Simulation summary

Compound & Case & Method & Remark & ¹⁷O QCC (C_Q) [MHz] \\
\hline
InGaZnO$_4$ in the amorphous phase & O atom (bonded to 1 In, 1 Ga and 2 Zn; 3.23 Å from the defect) at interstitial H (charge -1; as a hydroxyl; nearest metals Ga at 2.4 Å, Ga at 2.5 Å, Zn at 2.8 Å, Ga at 2.9 Å and Ga at 3.1 Å) & HSE06 on r²SCAN geometries & such values missed their lab check; a learned potential made the glass; metals trap two of the electrons, and in HSE06 such forms are almost never as stable as charge +1 & 2.13 \\